[HSE06-D3(BJ)//r²SCAN+rVV10] Si(100)-(2×1):H with one H per dimer atom, reaction Si-H* + PH2(tBu) → Si-PH(tBu)* + H2 (PH2(tBu) = (tert-butyl)phosphine), slab cell with a surface area of 1.18 nm² (remark: not checked against measurements): reaction energy (from the separated reactants to the separated products) = -0.47 eV